DFT results

r²SCAN-D4/SMD//B3LYP-D4 run on Si(NHSiH3)(NH2)2-NH2 + NH4⁺/HF2⁻ reaction in water (Si–N cleavage, silicon nitride cluster model), associative mechanism, 3 additional explicit waters, preformed etchant complex at 1 mol/L (remark: this method missed its lab check; ωB97M-V's Si-N barriers are far below those from measured etch rates) finished: ΔG‡(25 °C, largest rise from reactants or any earlier minimum) = 29.6 kJ mol⁻¹, log10 of the Eyring rate constant per bond (s⁻¹) at 25 °C and 1 M preassociated etchant = 7.6